Simulation summary

Crystal & Space group & Case & Theory & Result \\
\hline
MnNi & Pmma & - & PBEsol & electronic DOS in a window of about ±0.4 eV centered on the Fermi energy 1.452 states/eV per atom; electron spin polarization in an energy window around E$_F$ 9.72 %; maximum site-projected spin moment 0.292 μ_B \\
rhombohedral BiFeO$_3$ & R3c & P incorporated on the Bi sublattice (PBi), 1 in 8 & mBEEF & total magnetic moment per cell 0.000 μ_B; maximum site-projected spin moment 3.997 μ_B \\